Computed values

r2SCAN+rVV10 predicts that monoclinic ZrO2, space group P21/c, doped with beryllium (9.38% of cation sites) and containing 4.69% compensating oxygen vacancies (stress-free, one quasi-random Zr29Be3O61 cell) has a monoclinic angle of 99.0 degrees and a volume per cation of 34.96 Å3.
RPBE on r2SCAN geometries predicts that Cu at the N position in tungsten mononitride [Pm-3m] (remark: not checked against measurements) has a dissolution energy of Cu with bulk Cu and N2 as reference states of 2.93 eV.
LC-ωPBE-D3(BJ)/SMD//B3LYP-D4 gives the aqueous cleavage of the Si-O bond of SiF-O at a corner of the cage Si4O6, whose other corners bear H (a cluster model of SiO2) by HF2⁻ (3 further explicit waters, etchant at 1 mol/L, a second alternative to the lowest path found, associative path) (remark: this method missed its lab check) a Gibbs free energy barrier at 25 °C (largest rise from the reactants or any preceding minimum) of 39.0 kJ mol⁻¹.
r2SCAN + T-matrix and Boltzmann transport gives Li at the In position in zincblende indium arsenide [F-43m] (charge -2, no free-carrier scattering, 1e20 defects/cm³) (remark: this method missed its lab check on dopants that give free carriers; the defect's scattering is probably a little low; the change in the bonds probably reaches beyond the atoms calculated; the host's gap nearly or wholly closes in this functional) a drop in κ_lat at room temperature of 48 % and an excess thermal resistivity at room temperature of 38 m K/kW.
PBE0-D3(BJ)//ωB97X-D3(BJ) gives HfHCl2⁺ formation from gas-phase HfH2Cl2 (e⁻ + HfH2Cl2 → HfHCl2⁺ + H + 2e⁻) (remark: not checked against measurements) an Eth (thermochemical, 0 K) of 10.72 eV.
rev-vdW-DF2 predicts that adsorbed CCCCC on Mo(110) has a shortest adsorbate-to-substrate C–Mo bond distance of 2.04 angstrom and a longest intra-adsorbate C-C bond length of 1.45 angstrom.
r2SCAN gives N on O's site in amorphous InGaZnO4 (at an O site originally bonded to Ga at 1.84 Å, Zn at 1.96 Å, In at 2.19 Å) (remark: a learned potential made the glass; not checked against measurements, and a related check on crystals missed; one site in one model; includes a lasting rearrangement of the glass) an E(-/+) - E_VBM of 0.84 eV.
ωB97M(2)//PBE0-D3(BJ) gives the gas-phase reaction GaMeF2 → GaF2 + Me (remark: not checked against measurements) a bond strength as the dissociation enthalpy at T = 298 K of 328.0 kJ mol⁻¹.
DD-r2SCAN gives P on Al's site in alpha-Al2O3 [R-3c] (net spin 0 μB at charge -2 and 1 μB at charge -3) (remark: a lower electronic state was found; one charge is never the lowest (negative U); such values missed their lab check) a Franck–Condon shift dFC in charge state -2, from the geometry of charge state -3 of 2.22 eV, a Huang–Rhys factor in charge state -2, starting from the geometry of charge state -3 of 45, an effective vibrational quantum ħΩ at charge -2 along the generalized coordinate Q between charge states -2 and -3 of 44 meV, a Franck–Condon shift dFC in charge state -3, from the geometry of charge state -2 of 2.61 eV, a Huang–Rhys factor in charge state -3, starting from the geometry of charge state -2 of 52 and an effective vibrational quantum ħΩ at charge -3 along the generalized coordinate Q between charge states -2 and -3 of 46 meV.
PBE0-D3(BJ)//ωB97X-D3(BJ) predicts that the Al(NCO) + H⁻ channel of DEA to gaseous AlH(NCO) (remark: not checked against measurements) has an Eth (thermochemical, 0 K) of 1.03 eV.
rev-vdW-DF2 gives *CH3C(CH2)N + *O → *CH3C(CH)N + *OH on W(110) (remark: not checked against measurements) a ΔEr (each adsorbed species calculated separately) of 0.75 eV.
ωB97M-V//ωB97X-D3(BJ) gives the gas-phase dissociation Mo(NtBu)2Br⁺ → Mo(NtBu)2⁺ + Br (remark: not checked against measurements) a ΔE_diss(0 K) of 2.99 eV.
rev-vdW-DF2 predicts that the reaction cyclo[CH2CH2CH2CHCHCH]* → chd* + H* on Si-terminated Mo5Si3(110) (chd: 1,3-cyclohexadiene) has a r(C···H) of the scissile bond in the transition structure of 1.45 angstrom, an abs(ν_imag) at the TS, rigid slab of 651 cm-1, a q_Bader(ads) at the TS of -1.45 e and a ZPE(TS) − ZPE(reactant state) of -0.13 eV.
RPBE//rev-vdW-DF2 predicts that CH3Cl adsorbed on the (100) facet of RuAl with Al as the terminating layer (remark: the same calculation in rev-vdW-DF2 missed its lab check) has an adsorbate binding energy (negative = attractive) of 0.04 eV and a formation energy taking CH4(g), HCl(g) and H2(g) as reference states of 0.98 eV.
r2SCAN+rVV10 predicts that ClF3 adsorbed on bare θ-TaN(0001), ending in Ta (coverage 1.12 per nm², reacted: split into Cl (on Ta) and 3 × F (on Ta), 3 Cl-F bonds opened) (remark: this method missed its lab check; the surface is metastable, as it has a lower form) has a ΔE_ads, reactive, from the gas phase (exothermic < 0) of -17.28 eV.
HSE06 on r2SCAN geometries predicts that 4H-SiC (P63mc) with Al on 2.78% of the Si sites (1.3×10²¹ cm⁻³) (periodic array of neutral dopants, site beside 4 C (hexagonal), at the undoped r2SCAN lattice, site symmetry 3m, no spin-orbit coupling) (remark: not checked against measurements; another form is close in energy, and other methods may prefer it) has a number of free holes per dopant atom of 1.
LDA on r2SCAN+rVV10 geometries gives an unsupported (001) nanosheet comprising 6 cationic layers of t-Hf0.5Zr0.5O2 (P42/nmc) (indexed on a 3.6 × 3.6 × 5.2 Å cell, Hf and Zr in alternate planes, with 3 H2O taken up on each face per 26 Å² cell) (remark: not checked against measurements; the film left that phase as it relaxed, and what it became depends on the search; some molecules are loosely bound and turn easily; sensitive to the arrangement of H) an absolute vacuum-level difference between the two surfaces of 0.00 eV.
r2SCAN gives an O atom (bonded to 1 In, 1 Ga and 2 Zn; 3.23 Å from the defect) at interstitial H (charge -1; as a hydroxyl; nearest metals Zn at 2.4 Å, Ga at 2.5 Å, Ga at 2.6 Å, In at 2.8 Å and Ga at 2.8 Å) in amorphous phase of In-Ga-Zn-O with 2:1:2 cation stoichiometry (remark: such values missed their lab check; a learned potential made the glass; the structure isn't a minimum in HSE06; it may ionize in a larger cell; metals trap two of the electrons, and in HSE06 such forms are almost never as stable as charge +1; includes a lasting rearrangement of the glass) an oxygen-17 quadrupolar coupling C_Q of 4.45 MHz and an EFG asymmetry parameter η of 0.59.
r2SCAN ΔSCF on r2SCAN+rVV10 geometries predicts that an S atom (bonded to C, and to Al and Ni of the surface) of intact adsorbed COS on clean NiAl(110) slab (coverage 1.08 per nm²) (remark: its lab check passed, but had no case like this; at best metastable, as a reacted form is lower) has a S 2p3/2 BE (vs. EF, one-point calibration to experiment) of 161.91 eV.
HSE06 on r2SCAN+rVV10 geometries predicts that a (001) superlattice of rutile TiO2 and GeO2 (2 and 1 cation planes in turn, stress-free, space group P21/c) (remark: not checked against measurements) has a calculated band gap Eg of 3.00 eV.
HSE06 gives a Si atom (bonded to 1 Si at 2.33 Å and 3 Ge at 2.37 to 2.38 Å; 5.9 Å into the Si0.75Ge0.25 from the Si0.75Ge0.25/SiO2 interface at the channel's lower face) in a stack of HfO2/SiO2 dielectric stack on the (001) surface of Si0.75Ge0.25 constrained in plane to the Si lattice constant (remark: one small model of the interface; the alloy is an ordered stand-in) a Si IAO charge (ground state) of 0.07 e.
r2SCAN on r2SCAN+rVV10 geometries gives a C atom (bonded to H, N and C, and to Si of the surface) of intact adsorbed pyridine on bare NiSi (010) substrate (Pnma axes, b < a, c) (coverage 0.89 per nm²) (remark: the thin slab distorts; the surface is metastable, as it has a lower form) an initial-state Bader charge of C (no core hole) of -0.17 e, a Bader charge on core-ionised C, counting the hole's positive charge of -0.93 e and an extra electrons in the adsorbate's Bader volumes with the core hole relative to the ground state (overestimate of charge transfer) of 0.65.
transition-state theory on r2SCAN+rVV10 predicts that the reaction PH2(tBu) → PH(tBu)* + H* (opening one of the surface's Si-Si bonds; PH2(tBu) = (tert-butyl)phosphine) on H-passivated Si(110) with a single H bonded to every outermost Si atom (1.25 nm² cell, gas at 10 Pa) (remark: this method missed its lab check on sticking probabilities) has an Arrhenius activation energy referenced to the adsorbed state at 250 °C of 1.54 eV, a log10 of the pre-exponential factor for the reaction from the adsorbed state in s⁻¹ at 250 °C of 11.7, a base-10 logarithm of the unimolecular rate constant from the adsorbed state in s⁻¹ at 250 °C of -3.1, a log10(k_−1/s⁻¹) for the reverse step at 250 °C of 1.9 and a lg(rf / s⁻¹) per site, reverse reaction excluded, T = 250 °C of -12.8.
ωB97M-V/C-PCM//B3LYP-D4 gives OH⁻-induced splitting of InCl2(H2O)-SbH2 (InSb model cluster) at its In–Sb bond under aqueous conditions (3 further explicit waters, etchant at 1 mol/L, an alternative to the lowest path found, hydrolysis) (remark: this method missed its lab check; the metal has fewer neighbors than in many solids, so may react far more easily than its film; the metal may hold too few waters; ωB97M-V's barriers on metals are below measured ones) a Gibbs free energy barrier at 25 °C (largest rise from the reactants or any preceding minimum) of 145.0 kJ mol⁻¹.